DFT results

- Sn(100) in contact with β-gallia-type Al$_{2}$O$_{3}$(100): r²SCAN+rVV10 equilibrium interfacial distance d$_{0}$ 3.27 Å
- Tl(0001) on Pb-ended PbTiO3(100) (tetragonal perovskite structure): r²SCAN+rVV10 equilibrium interfacial distance d$_{0}$ 3.02 Å
- Bi(0001) on KCl(001) (rock salt structure): r²SCAN+rVV10 equilibrium interfacial distance d$_{0}$ 3.48 Å
- Sc(10-10)–1L SnS interface: r²SCAN+rVV10 (remark: the sheet didn't stay whole) monolayer–substrate separation 1.53 Å
- Os(0001) in contact with BaO-terminated BaTiO$_{3}$(001): r²SCAN+rVV10 equilibrium interfacial distance d$_{0}$ 3.51 Å
- Re(0001) in contact with quartz-type SiO$_{2}$(0001): r²SCAN+rVV10 equilibrium interfacial distance d$_{0}$ 3.32 Å
- CuAu(101) on LiCl(001) (rock salt structure): r²SCAN+rVV10 equilibrium interfacial distance d$_{0}$ 2.99 Å